Calculated properties

| Crystal | Symmetry | System | Functional | Remark | Result |
|---|---|---|---|---|---|
| gas-phase reaction ZrBr3 → ZrBr2 + Br | - | - | a collision-limit estimate on r2SCAN-D4//PBE0-D3(BJ) | not checked against measurements; a ground state's spin is unsure | log10 of an upper bound on the high-pressure rate constant in s⁻¹ (200 °C) -32.2; log10 of an upper bound on the high-pressure rate constant in s⁻¹ (300 °C) -23.6; log10 of an upper bound on the high-pressure rate constant in s⁻¹ (400 °C) -17.6 |
| dissociative attachment process e + MoOBr2 → Br⁻ + MoOBr in the gas phase | - | - | r2SCAN-D4//ωB97X-D3(BJ) | not checked against measurements | thermochemical threshold energy at 0 K 0.55 eV |
| Cu | Fm-3m | point defect F_i, alternative low-energy site, F coordinated by 4 Cu, 1.55 Å from the nearest ideal Cu position | r2SCAN+rVV10 on rescaled r2SCAN geometries | not checked against measurements | relative energy (above r2SCAN's most stable site, which has F next to 6 Cu; without zero-point energy) 0.02 eV |
| SnHBr⁻ + Br dissociation channel of electron attachment to an isolated SnHBr2 molecule | - | - | r2SCAN-D4//ωB97X-D3(BJ) | not checked against measurements | thermochemical threshold energy at 0 K 0.57 eV |
| alpha-Ga2O3 | R-3c | point defect W_i | HSE06 | a lower state may be missing; spin-orbit coupling matters here, and is left out; less sure for a partly filled d or f shell; the host's gap may be too narrow; this method missed its lab check | transition level above valence band (+5/+4) 2.58 eV; transition level below conduction band (+5/+4) 2.06 eV |
| elementary step *Co(tmeda)Cl2 + *AlH(CH3)2 → *Co(tmeda)Cl + *AlH(CH3)2Cl on CoAl(110) (Al/Co-terminated) | - | tmeda: tetramethylethylenediamine | optB88-vdW//rev-vdW-DF2 | this method puts whole depositions too far uphill | reaction energy (each species adsorbed separately) -0.45 eV |
| gas-phase dissociative electron attachment e⁻ + BCpCl2 → BCl2⁻ + Cp | - | - | CCSD(T)//ωB97X-D3(BJ) | not checked against measurements | thermochemical threshold energy at 0 K 2.26 eV |
| the reaction CH3CHNCH3* → CH3CNCH3* + H* on Si-terminated MnP-type RhSi(011) (axes b < a < c) | - | - | harmonic transition-state theory on r2SCAN+rVV10//rev-vdW-DF2 | the same calculation in rev-vdW-DF2 missed its lab check on barriers | log10 of the forward rate constant in s⁻¹ (200 °C) 5.6; log10 of the forward rate constant in s⁻¹ (300 °C) 6.8; log10 of the forward rate constant in s⁻¹ (400 °C) 7.5; log10 of the backward rate constant in s⁻¹ (300 °C, per site at unit coverages) 5.9; log10 of the reaction probability per collision from the gas (300 °C) 0.0 |
| gaseous Mo(HCOO)(OH)Cl2 | - | - | r2SCAN-D4//ωB97X-D3(BJ) | the singlet is spin-contaminated, so the true gap may be twice this | energy of the singlet relative to the triplet 43.1 kJ/mol |
| GeSi3 | P-4m2 | point defect Rh_Si, chemically ordered alloy, 1c lattice site, 4-fold coordinated by Si at an average of 2.36 Å, atoms exchanged with the pure elemental phases | rev-vdW-DF2 with HSE06 band edges | not checked against measurements | formation energy with Fermi level in mid gap 0.42 eV; most stable charge with Fermi level in mid gap 1 e |
| gaseous Pd(hfac)⁻ | - | singlet, anion of: (hexafluoroacetylacetonato)palladium | ωB97X-D3(BJ) | - | Hirshfeld charge on the Pd atom 0.00 e; Hirshfeld charge on the hexafluoroacetylacetonato ligand -1 e |
| Ta(OMe)5 adsorbed on hydroxylated α-Al2O3(0001), with 15.3 bridging OH per nm² | - | molecular adsorption, coverage 0.73 nm⁻² | r2SCAN+rVV10 | - | net Bader charge on the adsorbate -0.05 e; vacuum level shift on adsorption -0.04 eV |